DFT-PBEsol predicts that a (130)-oriented V3GaN surface in Cmcm, No. 63 has a surface formation energy of 1.98 J/m2.
DFT-r2SCAN gives a (001)-oriented scheelite-type sodium cerium molybdate surface in I-4, No. 82 (remark: may be polar) a surface formation energy of 0.71 J/m2.
r2SCAN+rVV10 gives a (061)-oriented TiMoTc surface in Cmcm, No. 63 a surface formation energy of 3.51 J/m2.
DFT-r2SCAN gives a (130)-oriented Sc4ZnS2 surface in Cmcm, No. 63 a surface formation energy of 0.95 J/m2.
DFT-r2SCAN predicts that a (103)-oriented SrPdGe3 surface in I4mm, No. 107 has a surface formation energy of 0.85 J/m2.
DFT-r2SCAN gives a (001)-oriented TmHfN2 surface in P4/mmm, No. 123 a surface formation energy of 1.51 J/m2.
DFT-r2SCAN predicts that a (40-1)-oriented ordered ZnSiSb0.5P1.5 surface in C2, No. 5 has a surface formation energy of 0.83 J/m2.
DFT-r2SCAN gives a (21-31)-oriented dititanium nitride surface in P-31m, No. 162 a surface formation energy of 2.40 J/m2.
DFT-r2SCAN predicts that a (01-15)-oriented CdSn2As2 surface in R-3m, No. 166 has a surface formation energy of 0.41 J/m2.
DFT-r2SCAN predicts that a (011)-oriented Y2Pd5Ga5 surface in Pmmm, No. 47 has a surface formation energy of 1.27 J/m2.
DFT-r2SCAN gives the (113) surface of Sc2CuSi3 in Fmmm a surface formation energy of 1.33 J/m2.
r2SCAN+rVV10 gives a (120)-oriented zinc molybdate surface in P2/c, No. 13 a surface formation energy of 0.93 J/m2.
r2SCAN+rVV10 predicts that a (11-22)-oriented CaHg2 surface in P6/mmm, No. 191 has a surface formation energy of 0.83 J/m2.
DFT-r2SCAN gives a (21-32)-oriented LaNi2Rh3 surface in P6/mmm, No. 191 (NSP calculation) a surface formation energy of 2.01 J/m2.
DFT-r2SCAN predicts that the (10-13) surface of wurtzite GaP in P63mc has a surface formation energy of 1.01 J/m2. Experiment gives GaP (F-43m) a surface energy of 0.94 J/m² ((110) face, fracture energy, fracture experiments).
DFT-r2SCAN predicts that a (114)-oriented ordered Mg0.125Zn0.875SnAs2 surface in I-4, No. 82 has a surface formation energy of 0.70 J/m2.
DFT-r2SCAN predicts that a (0001)-oriented Ba2Mg(BO3)2 surface in R-3m, No. 166 has a surface formation energy of 0.44 J/m2.
DFT-PBEsol predicts that the (30-31) surface of LaVGe3 in P63/mmc has a surface formation energy of 1.35 J/m2.
DFT-r2SCAN predicts that a (021)-oriented Ag3Sb surface in Pmmn, No. 59 has a surface formation energy of 0.61 J/m2.
DFT-r2SCAN predicts that a (100)-oriented CaSc5Pd6 surface in Cmmm, No. 65 has a surface formation energy of 1.18 J/m2.
r2SCAN+rVV10 predicts that the (001) surface of S2O5F2 in P-421c has a surface formation energy of 0.13 J/m2.
DFT-r2SCAN gives the (10-11) surface of Zr6O in P-31m a surface formation energy of 2.00 J/m2.
DFT-r2SCAN gives a (112)-oriented VCo2B4 surface in Immm, No. 71 (NSP calculation) a surface formation energy of 2.58 J/m2.
DFT-r2SCAN predicts that a (112)-oriented ordered MgSn0.5Si0.5N2 surface in I-42m, No. 121 (remark: may be polar) has a surface formation energy of 2.56 J/m2.
DFT-r2SCAN gives a (10-1)-oriented BiSc3S6 surface in P21/m, No. 11 a surface formation energy of 0.46 J/m2.
DFT-r2SCAN gives a (101)-oriented Ca3AlSb3 surface in Pnma, No. 62 a surface formation energy of 0.57 J/m2.
DFT-PBEsol gives the (111) surface of MnP-type PdGe in Pnma a surface formation energy of 1.23 J/m2.
DFT-r2SCAN predicts that a (001)-oriented copper(II) orthovanadate surface in P-1, No. 2 has a surface formation energy of 0.59 J/m2.
r2SCAN+rVV10 gives the (110) surface of Mg2HgZnSe4 in I-42m a surface formation energy of 0.52 J/m2.
DFT-r2SCAN predicts that the (111) surface of PbSi26C27 in F-43m (remark: may be polar) has a surface formation energy of 3.41 J/m2.
r2SCAN+rVV10 predicts that a (100)-oriented La3PtI3 surface in I4132, No. 214 has a surface formation energy of 0.54 J/m2.
DFT-r2SCAN gives a (301)-oriented Cu8Si surface in I4/mmm, No. 139 a surface formation energy of 1.46 J/m2.